Calculated properties

We ran HSE06 on r2SCAN geometries on an H atom (of a hydroxyl; nearest O at 0.979 and 1.95 Å; its O has Zn at 2.01 Å (which has 5 O), In at 2.14 Å (5 O)) at an O vacancy holding two H (charge +2; as one H on metal and a hydroxyl; the missing O was bonded to 2 In and 1 Ga; nearest metals Ga at 1.8 Å, In at 2.4 Å, Zn at 2.9 Å, In at 3.0 Å and In at 3.7 Å) in InGaZnO4 (amorphous, quench rate = 270 K/ps) (remark: such values missed their lab check, which had only other elements; a learned potential made the glass) and found that its nuclear quadrupole coupling constant C_Q of ²H is 0.253 MHz and its electric field gradient asymmetry parameter is 0.05.